Simulation summary

When the Ru_Ge defect in cubic strontium germanate is calculated with the study of a defect (r2SCAN, against HSE06's band edges), the defect's formation energy in mid-gap, under the growth that favours it is -0.71 eV.